DFT results

orthorhombic Ta₃N₅ (001)/cubic BaF₂ (110) junction | r²SCAN+rVV10 | work per unit area to separate the interface into two free surfaces 1.04 J/m² | shortest nearest-neighbor distance across the interface 2.04 Å | interfacial dipole 2.47 eV